Simulation summary

RPBE run on Nb5Ga4 (P63/mcm), (10-10)-oriented surface finished: RPBE adsorption energy of H = -1.09 eV, RPBE adsorption energy of N = -2.28 eV, RPBE adsorption energy difference E_ads(H) − E_ads(N) = 1.187 eV
RPBE run on CuAsTe (Pnma), (100)-oriented surface finished: RPBE adsorption energy of H = 0.88 eV, RPBE-calculated adsorption energy E_ads for OOH = 4.293 eV, ΔE_H* − ΔE_OOH* from RPBE = -3.41 eV
RPBE run on PmIr2P2 (P4/nmm), (110) surface, slab: large finished: RPBE adsorption energy of H = -0.48 eV
RPBE run on ScFeCo2 (Fm-3m), (110)-oriented surface, slab: large finished: RPBE adsorption energy of H = -0.62 eV, RPBE adsorption energy of S = -2.66 eV, RPBE adsorption energy difference E_ads(H) − E_ads(S) = 2.04 eV
RPBE run on Eu3H (P63/mcm), (11-21)-oriented surface finished: RPBE adsorption energy of H = -0.68 eV
RPBE run on Zr3Co8In (P3m1), (0001)-oriented surface finished: RPBE adsorption energy of H = -0.60 eV, RPBE adsorption energy of S = -2.25 eV, RPBE adsorption energy difference E_ads(H) − E_ads(S) = 1.65 eV
RPBE run on Zr3GeO8 (I-42m), (001)-oriented surface finished: RPBE adsorption energy of H = 0.26 eV
RPBE run on Zr3ZnO (Cmcm), (130) surface finished: RPBE adsorption energy of H = -0.952 eV
RPBE run on keithconnite (Pd20Te7) finished: RPBE adsorption energy of H = -0.41 eV, ΔE_H* − ΔE_OOH* from RPBE = -4.32 eV
RPBE run on BeGeP2 (I-42d), (110)-oriented surface finished: RPBE adsorption energy of H = -0.37 eV
RPBE run on Mn3Co3Ga2 (R3m), (11-20)-oriented surface, slab: large finished: RPBE adsorption energy of H = -0.71 eV, RPBE adsorption energy of Cl = -1.58 eV, RPBE adsorption energy difference E_ads(H) − E_ads(Cl) = 0.87 eV
RPBE run on Ag2CdSiTe2S2 (C2), (100)-oriented surface (remark: relaxed again to a volume 10% larger than its try's) finished: RPBE adsorption energy of H = 0.85 eV
RPBE run on In2SnTe (I-42d), (110)-oriented surface (remark: relaxed again to a volume 11% larger than its try's) finished: RPBE adsorption energy of H = 0.55 eV
RPBE run on Ni20Sn3B6 (Fm-3m), (111)-oriented surface finished: RPBE adsorption energy of H = -0.58 eV
RPBE run on Mn5Ge (Cmmm), (010)-oriented surface (remark: relaxed again to a volume 9% smaller than its try's) finished: RPBE adsorption energy of H = -0.17 eV, RPBE adsorption energy of Cl = -1.70 eV, RPBE adsorption energy difference E_ads(H) − E_ads(Cl) = 1.52 eV
RPBE run on Ag2ZnSiTe4 (I-4), (110)-oriented surface (remark: relaxed again to a volume 13% larger than its try's) finished: RPBE adsorption energy of H = 0.47 eV
RPBE run on Pd7Te (Fm-3m), (111) surface finished: RPBE adsorption energy of H = -0.42 eV, RPBE-calculated adsorption energy E_ads for OH = 0.84 eV, ΔE_H* − ΔE_OH* from RPBE = -1.26 eV
RPBE run on Mn4Fe3Al (Immm), (001)-oriented surface finished: RPBE adsorption energy of H = -0.605 eV
RPBE run on Ti3AlO (Pm-3m), (111)-oriented surface, slab: large finished: RPBE adsorption energy of H = -1.23 eV
RPBE run on Au4Al (I4/m) (remark: +0.24 eV and +0.34 eV on other faces) finished: RPBE adsorption energy of H = 0.12 eV
RPBE run on Zr3Fe4Si4 (Immm), (121)-oriented surface finished: RPBE adsorption energy of H = -0.896 eV
RPBE run on LaNi4Cu (P-6m2), (10-10)-oriented surface finished: RPBE adsorption energy of H = -0.73 eV, RPBE-calculated adsorption energy E_ads for CH3 = 0.20 eV, ΔE_H* − ΔE_CH3* from RPBE = -0.93 eV
RPBE run on C14 YMg2 (P63/mmc), (10-10) surface finished: RPBE adsorption energy of H = -0.758 eV, RPBE-calculated adsorption energy E_ads for CO = -1.88 eV, ΔE_H* − ΔE_CO* from RPBE = 1.12 eV
RPBE run on CsSmGeS4 (P212121), (001)-oriented surface (remark: relaxed again to a volume 10% larger than its try's) finished: RPBE adsorption energy of H = 1.31 eV
RPBE run on Ba3Pd4P4 (Pmmm), (112)-oriented surface finished: RPBE adsorption energy of H = -0.29 eV
RPBE run on hexagonal Ta2N (P-31m), (11-21)-oriented surface finished: RPBE adsorption energy of H = -1.06 eV
RPBE run on Ag2CdGeTeSe3 (Cm), (010)-oriented surface (remark: relaxed again to a volume 10% larger than its try's) finished: RPBE adsorption energy of H = 0.46 eV
RPBE run on Mn4N3 (I4/mmm), (100)-oriented surface finished: RPBE adsorption energy of H = -0.02 eV
RPBE run on MnPtAl (P63/mmc), (0001)-oriented surface finished: RPBE adsorption energy of H = -0.03 eV
RPBE run on CoTeO3 (Pnma), (001) surface finished: RPBE adsorption energy of H = 0.54 eV, RPBE adsorption energy of Cl = 0.06 eV, RPBE adsorption energy difference E_ads(H) − E_ads(Cl) = 0.48 eV
RPBE run on Sr3Rh2Sn2 (Pbcm), (100) surface finished: RPBE adsorption energy of H = -0.61 eV, RPBE adsorption energy of S = -2.26 eV, RPBE adsorption energy difference E_ads(H) − E_ads(S) = 1.65 eV
RPBE run on Ti2Sn (P63/mmc), (11-20) surface finished: RPBE adsorption energy of H = -1.07 eV